DFT results

formula & space group & case & theory & remark & result \\
\hline
AuInHfO$_{5}$ & #19 & - & r²SCAN & - & formation energy per atom -2.02 eV atom⁻¹ \\
CoNiCu & #164 & - & GGA-PBEsol & the magnetic order is undecided & magnetic moment per atom 0.71 Bohr magnetons per atom \\
CsPb$_{2}$BSe$_{4}$ & #146 & - & r2SCAN+rVV10 & - & formation energy per atom -0.61 eV atom⁻¹ \\
MoAu$_{3}$P$_{2}$ & #36 & - & r2SCAN+rVV10 & - & formation energy per atom -0.11 eV atom⁻¹ \\
K$_{2}$CdSn & #63 & - & r²SCAN & - & density 3.39 g/cc; energy above the convex hull of competing phases -52 meV atom⁻¹ \\
Mn$_{4}$CoGa & #131 & - & r²SCAN & - & volume per atom 13.5 A^3/atom \\
Ga$_{2}$IrO$_{5}$ & #15 & - & r²SCAN & - & formation energy per atom -1.58 eV atom⁻¹ \\
ScTi$_{3}$N$_{5}$ & #8 & - & r²SCAN & - & volume per atom 11.4 A^3/atom \\
MgSnSe & #44 & - & r2SCAN+rVV10 & - & magnetic moment per atom 0.00 Bohr magnetons per atom \\
Fr$_{2}$Nd$_{2}$MgCdPo$_{6}$ & #156 & - & r2SCAN+rVV10 & - & compression modulus 28 GPa \\
TaNbW$_{2}$S$_{8}$ & #25 & - & r2SCAN+D4 & - & formation energy per atom -1.06 eV atom⁻¹ \\
Hf$_{6}$MnCo$_{9}$Si$_{2}$ & #164 & double counting: fixed, bands: pbesol, kelvin: 600 & PBEsol+DMFT at 600 K with a fixed double counting & - & magnetic-ion PDOS normalized to the total DOS at the poorer DMFT gap edge (0 when the gap is absent or determined by a wide band) 0.00 % \\
KNa2Sb & Fm-3m & - & HSEsol & - & magnetic moment per atom 0.00 Bohr magnetons per atom \\
CuSi & #194 & - & r²SCAN & - & formation energy per atom 0.13 eV atom⁻¹ \\
iron(III) selenide & #44 & - & r²SCAN & - & density 4.73 g/cc; atomization energy per atom 3.70 eV atom⁻¹ \\
CsMnCdBi$_{2}$ & #131 & - & r²SCAN & - & density 6.81 g/cc; atomization energy per atom 2.19 eV atom⁻¹; D(E$_{F}$) 0.278 per eV per atom \\
Mg$_{3}$O$_{2}$S & #59 & - & r2SCAN+rVV10 & - & formation energy per atom -2.47 eV atom⁻¹ \\
Sr5GeP2 & Pnma & - & r²SCAN & - & calculated E$_{gap}$ 0.62 eV \\
NbInSn & Fddd & - & r²SCAN & - & magnetic moment per atom 0.00 Bohr magnetons per atom \\
AuTaSe & #9 & - & r2SCAN+rVV10 & - & density 12.69 g/cc; energy above the convex hull of competing phases 62 meV atom⁻¹; atomization energy per atom 5.41 eV atom⁻¹; D(E$_{F}$) 0.49 per eV per atom \\
YC$_{3}$N$_{5}$ & #14 & - & r²SCAN & - & formation energy per atom -0.55 eV atom⁻¹ \\
Al$_{2}$VO$_{4}$ & #12 & - & r2SCAN+U & - & formation energy per atom -3.00 eV atom⁻¹ \\
Cr$_{3}$SnS$_{8}$ & #166 & - & r²SCAN & the magnetic order is undecided & highest magnetic moment on any atom 2.49 μB; μ$_{0M}$ 0.31 T; unsigned degree of spin polarisation at E$_{F}$ 71 %; energy of the lowest non-ferromagnetic order relative to the ferromagnetic state 1 meV per magnetic atom \\
Y$_{5}$Pt$_{3}$ & #38 & without spin polarization & r²SCAN & - & calculated E$_{gap}$ 0.00 eV \\